Within PET-OMAD-S (machine-learned potential), TaNb$_{3}$N$_{4}$ in P-6m2, No. 187 ((0001) in-plane biaxial strain of -0.75%) is found to have an elastic strain energy of 2.388 meV per atom and an average in-plane stress (tensile positive) of -4.872 GPa.
Al$_{2}$PAs in P3m1, No. 156 ([1-100]–[0001] shear strain: +3.6%) was studied in GFN1-xTB (tight binding), where its elastic strain energy equals 2.290 meV per atom and its tangential stress equals 0.943 GPa.
Within CHGNet 0.3.0 (machine-learned potential), CsK$_{3}$Cl$_{4}$ in Pm-3m, No. 221 ((001) in-plane biaxial strain of -1.6%) is found to have an elastic strain energy of 2.166 meV per atom and an average in-plane stress (tensile positive) of -0.619 GPa.
Within PET-OMAD-S (machine-learned potential), In$_{6}$PAs$_{5}$ in P3m1, No. 156 (+2.4% biaxial strain in (0001), no Poisson relaxation) is found to have an elastic strain energy of 12.71 meV per atom and an average in-plane stress (tensile positive) of 2.849 GPa.
SnSi$_{7}$C$_{8}$ in P3m1, No. 156 ((0001) in-plane biaxial strain of -0.8%) was studied in PET-OMAD-S (machine-learned potential), where its elastic strain energy equals 2.306 meV per atom and its average in-plane stress (tensile positive) equals -4.185 GPa.
Within GGA-PBEsol, GeSi$_{3}$O$_{8}$ in Pmmm, No. 47 ([001]–[100] shear strain: +2.25%) is found to have an elastic strain energy of 2.547 meV per atom and a tangential stress of 4.390 GPa.
Within MACE-MPA-0 (machine-learned potential), LiZnSb in P4/nmm, No. 129 ((100) in-plane biaxial strain of +1.5%) is found to have an elastic strain energy of 1.378 meV per atom and an average in-plane stress (tensile positive) of 0.688 GPa.
1:2 ordered perovskite Ba$_{3}$MgNb$_{2}$O$_{9}$ (uniaxial strain ε = -1.2% along [0001]) was studied in SevenNet-l3i5 (machine-learned potential), where its elastic strain energy equals 1.342 meV per atom and its uniaxial tensile stress (negative in compression) equals -2.521 GPa.